At the optB88-vdW level, NiAlGe in F-43m shows an average volume per atom of 15.2 Å3/atom.
According to WC, VNi₂Si₂ (vanadium nickel silicide) in I4/mmm, tetragonal has a magnetic moment per atom of 0.19 μB/atom.